{"formula": "TlSbF₄", "sg": "C2", "xc": "mTASK", "mean electron effective mass [electron masses]": 1.03}